Calculated properties

formula  case  functional  remark  result
extra Sn atom in porous organosilicate dielectric (SiCOH) with 2 CH3 : 3 Si  EF = Eg/2 above the VBM  PBEsol on r2SCAN geometries  not checked against measurements; the glass is a bond-switching model; a higher charge may be more stable; no lower charge was tried  q of the most stable charge state 0.00 e
the aqueous equilibrium [Ag(SO4)(H2O)3]⁻ + SO4²⁻ ⇌ [Ag(SO4)2]³⁻ + 3 H2O  ligand, in any protonation state: sulfate  ωB97M-V/SMD//B3LYP-D4 with no outer waters  this method missed its lab check; the method's mean absolute error on like measurements is 9.3 log units; a structure keeps a stray imaginary mode  binding constant expressed as log10 K at 25 °C 2.3; standard Gibbs free energy change for the reaction at 25 °C -13.0 kJ/mol